Computed values

Ge3C (P-6m2, No. 187) / PBEsol (remark: without LO-TO splitting) / highest optical phonon frequency at Γ 809 cm-1
TiSnSe4 (Imma, No. 74) / PBE (remark: without LO-TO splitting) / highest optical phonon frequency at Γ 275 cm-1